Simulation summary

Calculations on Tl₂CdSe₂ (Pbam) with PET-MAD-S 1.6 (machine-learned potential) yield a formation energy of -0.4 eV per atom.

With PET-OMAD-S (machine-learned potential), we obtain for Nb5W4Mo (P4/mmm) a formation energy of 0.0 eV per atom.

Calculations on AgCl (silver monochloride) (P4₂/mnm) with PET-OMat-S (machine-learned potential) yield a formation energy of -0.6 eV per atom. Experimentally, AgCl (Fm-3m) has a formation enthalpy of -127 kJ/mol (298.15 K).

With SCAN+rVV10, we obtain for Sc₃Hf₃MnTeSe (P6̄) (remark: doubtful: it includes the strain energy of another functional's geometry) a formation energy of -0.7 eV per atom.

With r²SCAN, we obtain for Nb₂V₃Al (P6₃/mmc) a formation energy of -0.2 eV per atom.

With HSE06, we obtain for Ba₃CaAg₄Se₂Te₂F₄ (I4mm) a formation energy of -2.1 eV per atom.

Calculations on Se₂F (P1) with r2SCAN+D3(BJ) yield a formation energy of -0.7 eV per atom.

With HSE06, we obtain for HfTi3P2 (I4mm) (remark: doubtful: it includes the strain energy of another functional's geometry) a formation energy of -1.2 eV per atom.

Calculations on Y₂Ga₆As₇N (Amm2) with PBEsol yield a formation energy of -0.4 eV per atom.

With r2SCAN+SOC, we obtain for Y2Hf2N3 (C2/m) (remark: doubtful: it includes the strain energy of another functional's geometry) a formation energy of -1.7 eV per atom.

With r2SCAN+rVV10, we obtain for Nb6FeAs2 (P-62m) a formation energy of -0.4 eV per atom.

Calculations on pyrochlore Pb2Ta2O7 (Fd-3m) with HSE06 yield a formation energy of -2.3 eV per atom.

Calculations on Ta₄AuC₃ (P6₃/mmc) with PET-OMAD-S (machine-learned potential) yield a formation energy of -0.6 eV per atom.

Calculations on double perovskite strontium yttrium tantalate with MACE-MPA-0 (machine-learned potential) yield a formation energy of -3.3 eV per atom.

With HSE06, we obtain for Y2VIr3 (R-3m) (remark: doubtful: it includes the strain energy of another functional's geometry) a formation energy of -1.0 eV per atom.

Calculations on Co2Ni5Ir (I4/mmm) with PBEsol yield a formation energy of 0.0 eV per atom.